First-principles data

Task: estimate the HSE06 on r²SCAN geometries result for an O atom (bonded to 3 In and 1 Ga; 3.31 Å from the defect) at interstitial H (charge -1; as a hydroxyl; nearest metals Zn at 2.1 Å, Ga at 2.4 Å, In at 2.5 Å, Zn at 2.6 Å and Zn at 2.7 Å) in InGaZnO4 (amorphous) (remark: such values missed their lab check; a learned potential made the glass; metals trap two of the electrons, and in HSE06 such forms are almost never as stable as charge +1; includes a lasting rearrangement of the glass).
Answer: C_Q(¹⁷O) 1.46 MHz